Relaxed structures from a DFT study of the reaction Al-O-H* + InMe3 → Al-O-InMe2* + CH4 (next cycle's ligand exchange; following O-H* + AlMe3 → O-AlMe2* + CH4 and then O-AlMe2* + H2O → O-AlMe(OH)* + CH4 and then O-AlMe(OH)* + H2O → O-Al(OH)2* + CH4; the grafted Al is bonded to one O and one OH of the surface) on α-cristobalite SiO2(101) with 4.9 single silanols per nm²

They can include metastable forms, forms that only their symmetry keeps from distorting, and reference structures, such as a clean host or a free molecule. Many lattices were held, and may come from another functional. Learned potentials proposed many of the starting structures, and made any amorphous part.

A slab (1 Al, 2 C, 22 H, 1 In, 66 O and 32 Si atoms), relaxed in r2SCAN+rVV10 with the first 40 atoms held:
124
Lattice="12.8567 0 0 -2.0524 12.6918 0 0 0 27.5" pbc="T T F"
H 7.08 2.814 6
H 3.353 5.987 6
H -0.375 9.16 6
H 8.755 12.333 6
H 1.73 0.184 6.474
H 10.859 3.357 6.474
H 7.132 6.53 6.474
H 3.405 9.703 6.474
O 5.86 1.102 7.332
O 2.133 4.275 7.332
O 11.262 7.448 7.332
O 7.535 10.621 7.332
Si 6.589 2.542 7.355
Si 2.862 5.715 7.355
Si -0.866 8.888 7.355
Si 8.264 12.061 7.355
Si 2.254 0.294 7.843
O 9.266 0.518 7.774
Si 11.383 3.467 7.843
O 5.539 3.691 7.774
Si 7.656 6.64 7.843
O 1.812 6.864 7.774
Si 3.929 9.813 7.843
O 10.942 10.037 7.774
O 0 2.816 7.898
O 9.129 5.989 7.898
O 5.402 9.162 7.898
O 1.675 12.335 7.898
Si 5.232 0.017 8.345
O 2.383 1.84 8.29
Si 1.505 3.19 8.345
O 11.512 5.013 8.29
Si 10.634 6.363 8.345
O 7.785 8.186 8.29
Si 6.907 9.536 8.345
O 4.058 11.358 8.29
O 7.806 2.577 8.414
O 4.078 5.75 8.414
O 0.351 8.923 8.414
O 9.48 12.096 8.414
Si 1.645 8.062 8.844
Si 9.107 1.719 8.859
O 10.408 2.675 8.867
Si 5.377 4.897 8.862
O 6.684 5.846 8.863
O 2.953 9.015 8.869
Si 10.782 11.238 8.852
O -0.775 12.196 8.863
O 5.241 0.651 9.833
O 1.527 3.835 9.818
O 10.636 6.998 9.829
O 6.978 10.164 9.826
O 1.395 7.446 10.314
O 10.604 10.649 10.344
O 8.93 1.155 10.373
O 5.175 4.396 10.384
O 0.025 2.197 11.225
O 5.487 8.476 11.191
Si 6.293 9.877 11.247
O 1.669 11.726 11.23
Si 4.523 0.439 11.265
Si 0.845 3.598 11.256
O 9.191 5.334 11.264
Si 9.969 6.759 11.275
O 5.252 11.096 11.522
O 3.577 1.683 11.615
O -0.171 4.82 11.564
O 8.95 7.968 11.615
Si 1.885 7.684 11.833
Si 9.383 1.364 11.919
Si 5.605 4.599 11.937
Si 11.063 10.889 11.88
O 3.356 7.053 12.038
O 2.037 9.257 12.145
O 10.857 0.794 12.22
O 7.079 3.982 12.169
O -0.336 10.263 12.17
O -1.675 12.463 12.212
O 9.415 2.919 12.334
O 5.719 0.379 12.388
Si 12.425 1.154 12.387
O 1.98 3.608 12.395
Si 8.628 4.329 12.414
O 5.722 6.155 12.394
O 11.132 6.781 12.399
Si 4.865 7.525 12.356
O 7.395 9.903 12.426
Si 1.221 10.643 12.365
Si 5.006 12.232 12.623
Si -0.402 5.914 12.735
O 8.324 0.504 12.831
Si 3.304 2.757 12.827
O 0.858 6.932 12.834
Si 8.764 9.086 12.782
O 9.979 10.148 12.819
O 4.552 3.809 12.862
O 4.994 8.419 13.712
O -0.124 1.819 13.842
O 1.624 11.228 13.797
O 8.837 5.034 13.869
H 5.083 10.447 14.019
O 4.637 11.326 14.023
H 0.81 1.795 14.123
O -0.721 5.167 14.147
O 3.034 2.048 14.217
H 9.748 5.081 14.192
O 8.657 8.402 14.24
H -0.375 4.272 14.26
H 8.389 7.477 14.28
H 6.467 2.268 14.436
H 4.288 8.505 14.392
Al 2.946 11.102 14.868
C 6.213 2.652 15.426
H 6.265 3.741 15.387
O 3.322 9.524 15.481
In 4.241 1.97 15.938
H 2.687 9.028 16
O 2.846 12.407 16.024
H 6.951 2.294 16.148
H 3.425 12.342 16.789
H 2.074 1.105 17.279
C 2.793 1.891 17.519
H 2.26 2.841 17.59
H 3.247 1.673 18.487

A slab (1 Al, 2 C, 22 H, 1 In, 66 O and 32 Si atoms), relaxed in r2SCAN+rVV10 with the first 40 atoms held:
124
Lattice="12.8567 0 0 -2.0524 12.6918 0 0 0 27.5" pbc="T T F"
H 7.08 2.814 6
H 3.353 5.987 6
H -0.375 9.16 6
H 8.755 12.333 6
H 1.73 0.184 6.474
H 10.859 3.357 6.474
H 7.132 6.53 6.474
H 3.405 9.703 6.474
O 5.86 1.102 7.332
O 2.133 4.275 7.332
O 11.262 7.448 7.332
O 7.535 10.621 7.332
Si 6.589 2.542 7.355
Si 2.862 5.715 7.355
Si -0.866 8.888 7.355
Si 8.264 12.061 7.355
Si 2.254 0.294 7.843
O 9.266 0.518 7.774
Si 11.383 3.467 7.843
O 5.539 3.691 7.774
Si 7.656 6.64 7.843
O 1.812 6.864 7.774
Si 3.929 9.813 7.843
O 10.942 10.037 7.774
O 0 2.816 7.898
O 9.129 5.989 7.898
O 5.402 9.162 7.898
O 1.675 12.335 7.898
Si 5.232 0.017 8.345
O 2.383 1.84 8.29
Si 1.505 3.19 8.345
O 11.512 5.013 8.29
Si 10.634 6.363 8.345
O 7.785 8.186 8.29
Si 6.907 9.536 8.345
O 4.058 11.358 8.29
O 7.806 2.577 8.414
O 4.078 5.75 8.414
O 0.351 8.923 8.414
O 9.48 12.096 8.414
Si 1.648 8.061 8.845
Si 9.109 1.721 8.854
O 10.408 2.677 8.866
Si 5.376 4.893 8.853
O 6.68 5.849 8.864
O 2.952 9.019 8.868
Si 10.784 11.238 8.852
O -0.774 12.197 8.864
O 5.245 0.678 9.819
O 1.538 3.842 9.816
O 10.633 7.003 9.829
O 6.919 10.16 9.837
O 5.173 4.325 10.347
O 1.425 7.436 10.315
O 10.616 10.652 10.347
O 8.949 1.142 10.363
Si 4.53 0.457 11.248
O 0.057 2.205 11.228
O 1.723 11.719 11.205
Si 0.869 3.611 11.261
O 9.177 5.379 11.285
Si 9.98 6.786 11.288
O 5.46 8.519 11.298
Si 6.282 9.906 11.292
O 3.549 1.669 11.613
O -0.148 4.829 11.573
O 8.984 8.011 11.636
O 5.258 11.131 11.627
Si 1.931 7.67 11.832
Si 9.441 1.393 11.889
Si 5.647 4.535 11.882
Si -1.745 10.894 11.874
O 7.116 3.894 12.095
O 3.391 7.024 12.056
O 2.094 9.248 12.122
O -0.283 10.264 12.142
O 10.898 0.784 12.198
O -1.622 12.468 12.199
O 9.51 2.953 12.26
O 5.797 6.1 12.265
Si 1.279 10.631 12.335
O 5.731 0.45 12.363
Si 12.464 1.151 12.379
O 2.006 3.623 12.4
Si 8.642 4.315 12.391
O 11.154 6.787 12.4
Si 4.914 7.444 12.398
O 7.435 9.958 12.421
Si 5.03 12.344 12.643
Si -0.377 5.928 12.742
O 8.367 0.587 12.83
Si 3.323 2.757 12.825
O 4.595 3.781 12.838
O 0.883 6.947 12.831
Si 8.796 9.139 12.793
O 10.042 10.162 12.837
O -0.098 1.804 13.842
O 1.69 11.225 13.762
O 8.771 4.948 13.88
O 5.137 8.046 13.88
H 0.834 1.79 14.126
O 3.076 2.067 14.23
H 9.661 5.133 14.204
O -0.677 5.191 14.161
O 4.649 11.645 14.155
H 6.499 2.248 14.254
H -0.352 4.288 14.266
O 8.672 8.5 14.272
H 7.969 7.856 14.413
H 4.467 8.564 14.377
H 5.343 11.088 14.542
Al 2.961 11.181 14.892
C 6.351 2.536 15.296
H 6.521 3.611 15.369
O 3.511 9.626 15.419
In 4.362 2.014 15.901
H 7.082 2.021 15.923
H 2.982 9.03 15.951
O 2.711 12.407 16.114
H 2.307 12.158 16.949
H 2.179 1.372 17.364
C 2.986 2.085 17.55
H 2.545 3.081 17.627
H 3.462 1.849 18.503

A slab (1 Al, 2 C, 22 H, 1 In, 66 O and 32 Si atoms), relaxed in r2SCAN+rVV10 with the first 40 atoms held:
124
Lattice="12.8567 0 0 -2.0524 12.6918 0 0 0 27.5" pbc="T T F"
H 7.08 2.814 6
H 3.353 5.987 6
H -0.375 9.16 6
H 8.755 12.333 6
H 1.73 0.184 6.474
H 10.859 3.357 6.474
H 7.132 6.53 6.474
H 3.405 9.703 6.474
O 5.86 1.102 7.332
O 2.133 4.275 7.332
O 11.262 7.448 7.332
O 7.535 10.621 7.332
Si 6.589 2.542 7.355
Si 2.862 5.715 7.355
Si -0.866 8.888 7.355
Si 8.264 12.061 7.355
Si 2.254 0.294 7.843
O 9.266 0.518 7.774
Si 11.383 3.467 7.843
O 5.539 3.691 7.774
Si 7.656 6.64 7.843
O 1.812 6.864 7.774
Si 3.929 9.813 7.843
O 10.942 10.037 7.774
O 0 2.816 7.898
O 9.129 5.989 7.898
O 5.402 9.162 7.898
O 1.675 12.335 7.898
Si 5.232 0.017 8.345
O 2.383 1.84 8.29
Si 1.505 3.19 8.345
O 11.512 5.013 8.29
Si 10.634 6.363 8.345
O 7.785 8.186 8.29
Si 6.907 9.536 8.345
O 4.058 11.358 8.29
O 7.806 2.577 8.414
O 4.078 5.75 8.414
O 0.351 8.923 8.414
O 9.48 12.096 8.414
Si 1.648 8.062 8.846
Si 9.109 1.721 8.854
O 10.408 2.677 8.867
Si 5.376 4.894 8.856
O 6.681 5.848 8.864
O 2.952 9.019 8.868
Si 10.784 11.238 8.852
O -0.774 12.197 8.864
O 5.245 0.667 9.825
O 1.532 3.844 9.815
O 10.626 7.001 9.83
O 6.94 10.159 9.834
O 1.422 7.444 10.319
O 10.614 10.654 10.347
O 8.946 1.143 10.362
O 5.172 4.341 10.358
O 0.037 2.212 11.225
O 1.701 11.725 11.217
Si 4.525 0.454 11.254
Si 0.855 3.615 11.255
O 9.162 5.379 11.288
Si 9.966 6.787 11.287
O 5.459 8.51 11.266
Si 6.278 9.9 11.274
O 3.555 1.678 11.607
O -0.16 4.836 11.564
O 8.97 8.014 11.631
O 5.253 11.131 11.577
Si 1.913 7.68 11.839
Si 9.423 1.388 11.894
Si 5.63 4.549 11.899
Si -1.762 10.903 11.877
O 7.097 3.911 12.124
O 3.376 7.041 12.073
O 2.07 9.256 12.14
O 10.882 0.791 12.21
O -0.305 10.272 12.163
O -1.639 12.478 12.199
O 9.483 2.95 12.266
O 5.772 6.113 12.295
O 5.721 0.43 12.377
Si 12.449 1.162 12.382
O 1.992 3.625 12.393
Si 8.63 4.32 12.401
O 11.138 6.791 12.401
Si 4.9 7.468 12.391
O 7.409 9.949 12.427
Si 1.256 10.642 12.351
Si 5.022 12.314 12.628
Si -0.393 5.929 12.737
O 8.347 0.572 12.826
Si 3.308 2.759 12.82
O 4.575 3.789 12.848
O 0.866 6.949 12.834
Si 8.78 9.14 12.79
O 10.015 10.176 12.832
O -0.104 1.819 13.841
O 5.122 8.146 13.843
O 1.667 11.236 13.779
O 8.78 4.955 13.887
H 0.83 1.802 14.119
O 4.659 11.529 14.101
O 3.038 2.053 14.213
H 9.677 5.128 14.201
O -0.697 5.184 14.152
H -0.375 4.279 14.252
O 8.672 8.497 14.269
H 5.289 10.83 14.348
H 6.464 2.215 14.398
H 7.998 7.824 14.408
H 4.41 8.54 14.392
Al 2.957 11.159 14.884
C 6.24 2.59 15.398
H 6.335 3.676 15.376
O 3.47 9.602 15.45
In 4.247 1.998 15.934
H 2.898 9.041 15.975
H 6.971 2.189 16.105
O 2.723 12.399 16.09
H 3.165 12.282 16.935
H 2.028 1.306 17.288
C 2.817 2.02 17.533
H 2.372 3.012 17.633
H 3.263 1.742 18.489

A slab (1 Al, 2 C, 22 H, 1 In, 66 O and 32 Si atoms), relaxed in r2SCAN+rVV10 with the first 40 atoms held:
124
Lattice="12.8567 0 0 -2.0524 12.6918 0 0 0 27.5" pbc="T T F"
H 7.08 2.814 6
H 3.353 5.987 6
H -0.375 9.16 6
H 8.755 12.333 6
H 1.73 0.184 6.474
H 10.859 3.357 6.474
H 7.132 6.53 6.474
H 3.405 9.703 6.474
O 5.86 1.102 7.332
O 2.133 4.275 7.332
O 11.262 7.448 7.332
O 7.535 10.621 7.332
Si 6.589 2.542 7.355
Si 2.862 5.715 7.355
Si -0.866 8.888 7.355
Si 8.264 12.061 7.355
Si 2.254 0.294 7.843
O 9.266 0.518 7.774
Si 11.383 3.467 7.843
O 5.539 3.691 7.774
Si 7.656 6.64 7.843
O 1.812 6.864 7.774
Si 3.929 9.813 7.843
O 10.942 10.037 7.774
O 0 2.816 7.898
O 9.129 5.989 7.898
O 5.402 9.162 7.898
O 1.675 12.335 7.898
Si 5.232 0.017 8.345
O 2.383 1.84 8.29
Si 1.505 3.19 8.345
O 11.512 5.013 8.29
Si 10.634 6.363 8.345
O 7.785 8.186 8.29
Si 6.907 9.536 8.345
O 4.058 11.358 8.29
O 7.806 2.577 8.414
O 4.078 5.75 8.414
O 0.351 8.923 8.414
O 9.48 12.096 8.414
Si 1.645 8.068 8.837
Si 10.781 11.24 8.849
Si 9.104 1.715 8.866
O 10.407 2.673 8.866
Si 5.377 4.893 8.859
O 6.683 5.846 8.866
O 2.956 9.011 8.872
O -0.773 12.195 8.866
O 5.243 0.691 9.805
O 1.547 3.82 9.83
O 10.664 6.984 9.836
O 6.959 10.161 9.831
O 1.378 7.481 10.321
O 10.596 10.655 10.341
O 8.924 1.144 10.372
O 5.166 4.368 10.374
O 0.09 2.139 11.23
O 5.546 8.458 11.241
O 1.842 11.62 11.175
Si 4.619 0.382 11.257
Si 0.906 3.536 11.278
O 9.296 5.273 11.283
Si 10.037 6.713 11.295
Si 6.329 9.883 11.286
O -0.1 4.755 11.635
O 5.289 11.06 11.643
O 3.571 1.538 11.667
O 9.006 7.897 11.661
Si 1.954 7.652 11.81
Si 9.398 1.299 11.921
Si 5.655 4.518 11.913
O 3.417 6.996 11.92
Si -1.731 10.854 11.858
O -0.251 10.235 12.043
O 10.892 0.723 12.137
O 7.142 3.922 12.078
O 5.823 0.422 12.328
O 9.482 2.859 12.344
Si 4.917 7.448 12.342
O 2.092 9.188 12.288
Si 1.294 10.62 12.338
O -1.624 12.415 12.254
Si 12.442 1.095 12.374
O 2.054 3.534 12.412
Si 8.68 4.258 12.397
O 5.745 6.065 12.401
O 11.225 6.747 12.402
O 7.49 9.871 12.411
Si 3.37 2.67 12.819
O 4.645 3.675 12.849
Si -0.324 5.878 12.768
Si 8.837 9.052 12.795
O 10.097 10.064 12.82
Si 5.027 12.189 12.787
O 8.385 0.462 12.87
O 0.953 6.897 12.857
O -0.172 1.784 13.834
O 4.944 8.167 13.805
H 4.949 9.135 13.832
O 1.589 11.26 13.76
O 8.798 4.954 13.867
O 4.579 11.458 14.146
H 0.732 1.714 14.179
H 9.685 5.042 14.237
O -0.578 5.209 14.23
O 3.025 2.037 14.259
H -0.313 4.286 14.337
O 8.743 8.404 14.274
H -0.87 8.921 14.344
H 8.277 7.565 14.356
H 3.624 1.405 14.734
H 3.021 6.072 14.705
Al 2.947 11.487 14.819
In 1.536 8.22 15.321
C -0.383 9.117 15.299
H -0.277 10.192 15.439
O 4.622 0.289 15.622
C 2.854 6.582 15.655
O 2.897 9.945 15.761
H 3.811 6.924 16.047
H 3.758 9.617 16.042
H 5.275 0.759 16.142
H -0.994 8.69 16.096
H 2.39 5.882 16.352

A slab (1 Al, 2 C, 22 H, 1 In, 66 O and 32 Si atoms), relaxed in r2SCAN+rVV10 with the first 40 atoms held:
124
Lattice="12.8567 0 0 -2.0524 12.6918 0 0 0 27.5" pbc="T T F"
H 7.08 2.814 6
H 3.353 5.987 6
H -0.375 9.16 6
H 8.755 12.333 6
H 1.73 0.184 6.474
H 10.859 3.357 6.474
H 7.132 6.53 6.474
H 3.405 9.703 6.474
O 5.86 1.102 7.332
O 2.133 4.275 7.332
O 11.262 7.448 7.332
O 7.535 10.621 7.332
Si 6.589 2.542 7.355
Si 2.862 5.715 7.355
Si -0.866 8.888 7.355
Si 8.264 12.061 7.355
Si 2.254 0.294 7.843
O 9.266 0.518 7.774
Si 11.383 3.467 7.843
O 5.539 3.691 7.774
Si 7.656 6.64 7.843
O 1.812 6.864 7.774
Si 3.929 9.813 7.843
O 10.942 10.037 7.774
O 0 2.816 7.898
O 9.129 5.989 7.898
O 5.402 9.162 7.898
O 1.675 12.335 7.898
Si 5.232 0.017 8.345
O 2.383 1.84 8.29
Si 1.505 3.19 8.345
O 11.512 5.013 8.29
Si 10.634 6.363 8.345
O 7.785 8.186 8.29
Si 6.907 9.536 8.345
O 4.058 11.358 8.29
O 7.806 2.577 8.414
O 4.078 5.75 8.414
O 0.351 8.923 8.414
O 9.48 12.096 8.414
Si 1.648 8.062 8.847
Si 9.106 1.719 8.858
O 10.408 2.676 8.865
Si 5.378 4.893 8.853
O 6.68 5.849 8.866
O 2.953 9.016 8.869
Si 10.784 11.239 8.856
O -0.775 12.199 8.865
O 5.23 0.693 9.808
O 1.529 3.845 9.816
O 10.663 7.01 9.822
O 6.905 10.161 9.837
O 1.42 7.443 10.321
O 8.931 1.155 10.365
O 5.191 4.32 10.355
O 10.622 10.668 10.361
O 0.067 2.184 11.231
Si 0.844 3.606 11.248
O 9.175 5.371 11.23
O 1.749 11.72 11.231
Si 4.571 0.454 11.256
Si 9.977 6.779 11.257
O 5.452 8.556 11.33
Si 6.259 9.961 11.303
O 3.546 1.652 11.621
O -0.184 4.811 11.566
O 8.974 7.998 11.585
O 5.271 11.192 11.639
Si 1.914 7.672 11.843
Si 9.396 1.385 11.903
Si 5.656 4.55 11.89
Si -1.758 10.889 11.898
O 3.376 7.028 12.065
O 10.868 0.784 12.178
O 7.126 3.939 12.159
O 2.062 9.242 12.157
O -0.285 10.296 12.179
O 5.76 0.507 12.35
O 9.513 2.959 12.26
O 5.773 6.116 12.259
O -1.665 12.461 12.266
Si 12.422 1.15 12.383
O 1.996 3.649 12.381
Si 8.672 4.331 12.373
O 11.127 6.782 12.398
Si 4.893 7.466 12.396
O 7.442 9.971 12.409
Si 1.286 10.646 12.368
Si -0.403 5.918 12.73
Si 3.315 2.79 12.756
O 4.604 3.769 12.844
O 0.862 6.923 12.827
Si 8.768 9.107 12.753
O 10.038 10.108 12.84
Si 5.013 12.318 12.782
O 8.344 0.623 12.866
O -0.166 1.847 13.839
O 8.906 5.026 13.835
O 1.685 11.232 13.802
O 4.947 8.065 13.905
H 0.762 1.831 14.125
H 9.824 5.014 14.146
O -0.731 5.166 14.142
O 2.931 2.138 14.193
H -0.409 4.259 14.231
H 8.669 7.421 14.217
H 5.792 8.411 14.214
O 8.493 8.369 14.176
O 4.631 11.665 14.196
H 3.557 1.524 14.629
Al 3.023 11.608 14.817
H -0.242 11.874 15.422
O 4.663 0.516 15.584
H 5.408 1.099 15.762
H 2.553 9.799 16.333
O 2.774 10.734 16.352
C -0.408 12.095 16.478
H 1.072 0.327 16.575
H -0.973 11.281 16.934
In 1.51 12.315 17.379
H 3.796 12.607 18.74
C 4.82 0.154 19.015
H 4.739 1.218 19.238
H 2.499 12.282 19.909
